DFT results

[BLYP] WMo2Al8 (space group C2/m): density of states within about 0.4 eV of the Fermi level = 0.191 states/eV per atom
[GGA-PBEsol] ThCr2Si2-type BaRu2As2, zinc-on-arsenic substitution, 10% Zn-doped: density of states within about 0.4 eV of the Fermi level = 0.473 states/eV per atom